DFT results

Task: estimate the RPBE//r²SCAN+rVV10 result for acetone adsorbed on Ru (0001), bare (1.01 nm² surface unit cell) (remark: not checked against measurements).
Answer: molecular ΔE_ads (negative for binding) 0.26 eV

Task: estimate the LAK ΔSCF on r²SCAN geometries result for a Zn atom (neighbours O at 1.92, 1.97 and 2.04 Å; H at 1.67 Å; nearest metal In at 3.07 Å; 1.67 Å from the defect) at an O vacancy holding one H (charge -1; as H on metal; the missing O was bonded to 3 In and 1 Zn; nearest metals Zn at 1.9 Å, In at 2.2 Å, In at 2.6 Å, In at 3.1 Å and Zn at 3.7 Å) in amorphous InGaZnO_x (In/Ga/Zn molar ratio 1/1/2) (remark: not checked against measurements; a learned potential made the glass; metals trap two of the electrons, and in HSE06 such forms are almost never as stable as charge +1; includes a lasting rearrangement of the glass; without the cell's charged background, about 0.2 eV higher per unit of positive charge).
Answer: core-electron binding energy shift ΔCEBE of Zn 2p from the Zn mean in the defect-free film 0.28 eV

Q: What does ωB97M-V//r²SCAN+rVV10 give for (cyclopentadienyl)tris(dimethylamido)hafnium adsorbed on a full inhibitor layer of 2,2,6,6-tetramethyl-3,5-heptanedione (enol) (bound by Hthd + NH2* → C11H19O2* + NH3; 1.7 per nm²) on amorphous Si3N4 film surface with NH2 and NH site densities of 4.3 and 4.3 nm⁻², respectively (1.16 nm² surface unit cell) (remark: not checked against measurements; one patch of a glass that a learned potential made; the slab has a lower form)?
A: The molecular ΔE_ads (negative for binding) is -0.86 eV.

Q: What does transition-state theory on r²SCAN+rVV10 give for the reaction O-H* + HfCl4 → O-HfCl3* + HCl at a full inhibitor layer of butanethiol (bound by BuSH → C4H9S* + H*; 0.7 per nm²) on dried a-SiO2 with strained, exposed Si sites and 1.4 free OH/nm² (surface cell area 1.45 nm², p = 10 Pa) (remark: not checked against measurements; one patch of a glass that a learned potential made; the slab has a lower form; with estimated vibrations)?
A: The Arrhenius activation energy for reaction from the adsorbed state (250 °C) is 0.76 eV, the log10 A (s⁻¹), reaction from the adsorbed state, 250 °C is 13.1, the log k (base 10, k in s⁻¹) for the surface reaction from the adsorbed state at 250 °C is 5.8, the log10 of the reverse rate constant in s⁻¹ at 250 °C is 11.9 and the log10 of the reaction probability per surface collision at 250 °C is -1.7.

Q: What does r²SCAN give for Ta2Se (P4/nmm) (r2SCAN structure) (remark: without dispersion, so weakly bound layers or chains may lie too far apart)?
A: The (ρ₀λ)_a, constant mean free path is 17.5 ×10⁻¹⁶ Ω m², the c-axis ρ₀λ figure of merit in the constant-mean-free-path approximation is 42.5 ×10⁻¹⁶ Ω m² and the ρλ product (constant mean free path, from the direction-averaged conductivity) is 21.8 ×10⁻¹⁶ Ω m².

Task: estimate the harmonic transition-state theory on r²SCAN+rVV10//rev-vdW-DF2 result for the reaction Co(iPr-amd)2* → Co(iPr-amd)* + iPr-amd* on Al/Co-terminated CoAl(110) (iPr-amd: N,N'-diisopropylacetamidinate) (remark: the same calculation in rev-vdW-DF2 missed its lab check on barriers; the energy of spin polarization is rev-vdW-DF2's; the program warned about an electronic state; the saddle has no imaginary mode on a rigid slab; may be off by tenths of an eV, from the treatment of spin; may be bound too weakly, as this method favours another spin; may be too high, as its change with spin is borrowed; DFT didn't follow the whole path; the slab's lower magnetic state isn't used).
Answer: log10 of the forward rate constant in s⁻¹ at 200 °C 7.4, log10 of the forward rate constant in s⁻¹ at 300 °C 7.9, log10 of the forward rate constant in s⁻¹ at 400 °C 8.2 and lg(k_rev/s⁻¹) at 300 °C, site-normalised, unit coverages -3.9

Q: What does ωB97M-V/SMD//B3LYP-D4 with no outer waters give for the aqueous conversion of [Cu(C5H7O2)(H2O)] (distorted T-shaped, singlet, ligand bound by 2 carbonyl O) to [Cu(C5H7O2)(H2O)2] (T-shaped, singlet, ligand bound by 1 C) (balanced by liquid water; ligand, in any protonation state: acetylacetonate) (remark: not checked against measurements)?
A: The ΔG° at 25 °C is 24.4 kJ/mol.

Q: What does rev-vdW-DF2//r²SCAN+rVV10 give for the reaction C5H13O3Si* + H2O → C5H14O3Si + OH* at a full inhibitor layer of trimethoxy(propyl)silane (bound by Si(nPr)(OMe)3 + H* → SiC5H13O2* + CH4O; 2.0 per nm²) on amorphous TiO2 with 4.1 OH per nm² (1.46 nm² cell) (remark: r2SCAN+rVV10 missed its lab check on layers' densities and losses; one patch of a glass that a learned potential made; the reference surface relaxed to a lower form)?
A: The reaction barrier from the adsorbed state is 1.22 eV, the E_TS relative to the separated reactants is 0.47 eV, the E(adsorbed products) − E(separated reactants) is 0.23 eV, the reaction energy from the separated reactants to the separated products is 1.24 eV and the byproduct desorption energy, E_des is 1.01 eV.

Q: What does r²SCAN give for an In atom (bonded to 6 O; to 5 O without the defect; 3.29 Å from the defect) at interstitial H (charge -1; as H on metal; nearest metals In at 1.8 Å, Zn at 2.0 Å, Zn at 2.5 Å, Ga at 3.2 Å and Zn at 3.2 Å) in a-InGaZnO4 (cooling rate 270 K/ps) (remark: not checked against measurements; a learned potential made the glass; usually not the lowest form at this charge; includes a lasting rearrangement of the glass; without the cell's charged background, about 0.2 eV higher per unit of positive charge; with the core hole its sign may differ)?
A: The initial-state In 1s core-level binding energy shift relative to the In average in the defect-free film is -0.29 eV and the In 1s binding energy shift in the initial-state approximation, relative to the same atom without the defect is -0.57 eV.

Q: What does B2GP-PLYP-D3(BJ)//ωB97X-D3(BJ) give for the gas-phase dissociative ionization e⁻ + Cu(nacnac)(PH3) → Cu(PH3)⁺ + nacnac + 2 e⁻ (nacnac: N,N'-dimethyl-2,4-pentanediiminato) (remark: not checked against measurements; spin-contaminated)?
A: The thermodynamic threshold (T = 0 K) is 10.36 eV.

Q: What does binary-encounter-Bethe (BEB) theory on Hartree-Fock orbitals with an ωB97M-V threshold give for gaseous Se(NMe2)(OH) (name: (dimethylamido)(hydroxo)selenium) (remark: not checked against measurements)?
A: The total ionization cross section at an incident electron energy of 70 eV is 13.0 Å², the total ionization cross section at an incident electron energy of 100 eV is 12.7 Å², the total ionization cross section at an incident electron energy of 200 eV is 10.2 Å², the total ionization cross section at an incident electron energy of 500 eV is 6.00 Å² and the total ionization cross section at an incident electron energy of 1000 eV is 3.65 Å².

Q: What does GGA-PBEsol give for the perovskite compound CaZrO3 (biaxially strained (111) film, ε = 0%, space group P21/c, pseudo-cubic frame with a ≤ b ≤ c) (remark: not checked against measurements)?
A: The lattice parameter a is 3.971 Å, the b is 4.015 Å, the lattice constant c is 4.015 Å, the V/Z is 64.02 Å³, the mean angle subtended at a shared anion by adjacent octahedral cations is 145.2 deg and the maximum deviation from 90° of the angles between lattice vectors is 0.7 deg.

Task: estimate the ωB97M-V//PBE0-D3(BJ) result for the gas-phase reaction Ti(NMe2)3(OEt) → Ti(NMe2)2(OEt) + NMe2 (remark: not checked against measurements; unsure, as CCSD(T) disagrees).
Answer: bond dissociation energy at 298 K (as an enthalpy) 307.7 kJ/mol, reaction Gibbs energy, Δ_rG, at T = 298 K and p = 1 bar 248 kJ/mol, reaction Gibbs energy, Δ_rG, at T = 500 K and p = 1 bar 207 kJ/mol and reaction Gibbs energy, Δ_rG, at T = 700 K and p = 1 bar 166 kJ/mol

Q: What does r²SCAN give for H at an interstitial site in TiAlN2 (I41/amd) (most stable site, H next to 2 Ti and 4 N and 2 Al) (remark: rough, from a coarse k-mesh)?
A: The relaxation volume is 3.2 Å³.

Task: estimate the PBE0-D3(BJ) result for the gas-phase reaction PbH → Pb + H (remark: spin-orbit coupling is treated only roughly).
Answer: bond dissociation energy at 298 K (as an enthalpy) 173.6 kJ/mol and entropy of reaction, ΔS_rxn (T = 298 K, P = 1 bar) 69 J/(mol K)

Task: estimate the transition-state theory on r²SCAN+rVV10 result for the reaction MoCl5 → MoCl4* + Cl* at a full inhibitor layer of acetic acid (bound by AcOH → C2H3O2* + ½ H2; 5.6 per nm²) on bare TiN(100) slab (surface cell area 1.78 nm², p = 10 Pa) (remark: not checked against measurements; a product has no bond to the surface, and might desorb; each molecule is taken to wait as the bound ion; from a constrained structure, not a true saddle; its electronic state is in doubt; the adsorbed precursor is ionized, so this holds only at about one per cell; the product can fall back, so it assumes a further step that takes 1 s; with estimated vibrations).
Answer: log₁₀ of the net reaction rate per surface site (s⁻¹) at 250 °C, side reactions ignored -21.0, log₁₀ of the net reaction rate per surface site (s⁻¹) at 400 °C, side reactions ignored -16.8 and log₁₀ of the net reaction rate per surface site (s⁻¹) at 550 °C, side reactions ignored -15.2